Computed values

## Ca4 Ga8 Ge1 Sn3 (I4/mmm)
DFT (r2SCAN) results
density of states within about 0.4 eV of the Fermi level: 0.424 states/eV per atom
energy of mixing from CaGa2Sn and CaGa2Ge in the P4/mmm structure: -1.152 meV/atom

## O3 Sn1 Sr1 (C2221), neutral V_Sr (5-fold site), 40-atom cell
DD-r²SCANH results
remark: doubtful
theoretical widest gap near the Fermi level: 3.606 eV
lab value: undoped O3 Sn1 Sr1 (Pnma): band gap 4.0 eV (approximate value)

## Br6 K2 V1 (Fm-3m)
DFT (r2SCAN) results
largest spin moment on one atom: 1.207 μB

## Ru1 Ta2 (Cmcm), neutral V_Ta (next to 4 Ru and 10 Ta), 36-atom cell, Ru-rich
hybrid DFT (HSE06) results
remark: doubtful: it includes the strain energy of another functional's geometry
formation energy: 2.10 eV

## Fe2 Mn1 Ni2 Pt1(110) slab (P4mm), 5.6 Å film
HISS results
remark: not the ground state; doubtful: the cells may be in different spin or electronic states, so their differences needn't come from the stated change
density of states within about 0.2 eV of the Fermi level: 0.166 states/eV per atom
spin polarisation near the Fermi level: 32.83 %
largest spin moment on one atom: 4.429 μB

## Co1 Ni1 Pt2 (Pmm2)
DFT (PBEsol) results
density of states within about 0.4 eV of the Fermi level: 1.242 states/eV per atom
spin polarisation near the Fermi level: -45.08 %
largest spin moment on one atom: 1.936 μB

## scheelite-type LuVO4(101) slab (I41/a), 9.0 Å film
DFT (PBEsol) results
ionization energy: 6.24 eV

## C3 Ge1 Si8 (Pmm2), neutral Ge_C (next to 1 C), 24-atom cell
hybrid DFT (HSE06) results
density of states within about 0.4 eV of the Fermi level: 0.042 states/eV per atom

## Co1 Ir1 Ru16 (C2/m)
PET-OMat-S (machine-learned potential) results
formation energy: 0.10 eV/atom

## HfZrTiNi4As2P2 (Pm)
DFT (r2SCAN) results
density: 7.882 g/cm³
mean distance to the nearest neighbour: 2.390 Å
lattice constant a: 6.173 Å
lattice constant b: 3.693 Å
lattice constant c: 7.064 Å
β of the conventional cell: 90.85 °

## Ca1 Ge1 Sr1(100) slab (P4/nmm), 17.1 Å film
hybrid DFT (HSE06) results
theoretical band gap: 0.50 eV

## Au3 In1 Pd2 (Fddd), Ga_In, 25% Ga
hybrid DFT (HSE06) results
density of states within about 0.4 eV of the Fermi level: 0.273 states/eV per atom

## Co3 Ni1 O8 (R-3m), nanosheet, 2 layers
hybrid DFT (HSE06) results
remark: doubtful
electron affinity: 7.01 eV

## Ag3Cu3Pt (Cmcm)
DFT (PBEsol) results
formation energy: -0.02 eV/atom

## YScSe2 (R3m), (11-20) surface, 7.6 Å film
DFT (PBEsol) results
density of states within about 0.2 eV of the Fermi level: 0.627 states/eV per atom

## Ga2 Ge2 O7(010) slab (C2/m), 4.3 Å film
DFT (r2SCAN) results
surface energy: 1.30 J/m2

## Ag2 Cu1 Li1 Se4 Zr1 (P-42m)
DFT (PBEsol) results
mean electron effective mass: 0.25 m_e

## Cs2 I6 Th1 (P-3m1), Cl_I, 1 in 18
DFT (PBEsol) results
substitution energy: -0.86 eV

## Co1 Cu2 Ni1(11-20) slab (R3m), 3.7 Å film
hybrid DFT (HSE06) results
work function: 4.20 eV

## Al1 As1 N2 Ti4 (P-6m2), neutral Al_i, 32-atom cell, from the pure elements
PET-OMat-S (machine-learned potential) results
formation energy: 1.75 eV

## Mo6 Nb3 W1(010) slab (P21/m), 9.0 Å film
PET-OMAD-S (machine-learned potential) results
surface energy: 2.88 J/m2

## K2 Li1 Sb1 (Cmcm), neutral V_K, 32-atom cell, from the pure elements
hybrid DFT (HSE06) results
remark: doubtful: it includes the strain energy of another functional's geometry
formation energy: 1.86 eV

## Cu2 In2 Ni1 Rh1 Zr2 (P-4m2), neutral V_Rh, 32-atom cell
r²SCAN+rVV10 results
density of states within about 0.4 eV of the Fermi level: 0.531 states/eV per atom

## Ca1 I1 N1 Sr1 (P-6m2), neutral V_Sr, 32-atom cell, from the pure elements
hybrid DFT (HSE06) results
remark: doubtful: it includes the strain energy of another functional's geometry
formation energy: 4.46 eV

## Sc2 Se1 Te1(11-20) slab (R-3m), 13.8 Å film
hybrid DFT (HSE06) results
density of states within about 0.2 eV of the Fermi level: 0.423 states/eV per atom

## Al5 Ta4(100) slab (I4/mmm), 8.8 Å film
SevenNet-l3i5 (machine-learned potential) results
surface energy: 1.95 J/m2

## Ba3 Cu2 Si4(001) slab (C2/m), 8.7 Å film
DFT (r2SCAN) results
work function: 3.01 eV

## Sb2 Se1 Y3 (P-3m1), I_Se, 1 in 4
hybrid DFT (HSE06) results
substitution energy: 2.40 eV

## Ge1 In4 S10 Si1 (P1)
DFT (r2SCAN) results
mean electron effective mass: 0.34 m_e

## As1 Ga3 Pt4 Sr2 (C222), neutral V_Ga (5-fold site), 30-atom cell, from the pure elements
DFT (r2SCAN) results
formation energy: 1.99 eV

## Pd1 Sb1 Sr1 (P63/mmc), neutral B_i, 24-atom cell
DFT (PBEsol) results
remark: doubtful
density of states within about 0.4 eV of the Fermi level: 0.364 states/eV per atom

## C2 Ta2 V1(11-20) slab (R-3m), 6.1 Å film
r²SCAN+SOC results
theoretical band gap: 0.00 eV